La₅RhGa₂ (Pbam)
functional: r2SCAN meta-GGA
nearest neighbours (La–Rh): 2.74 Å
nearest neighbours (La–Ga): 3.21 Å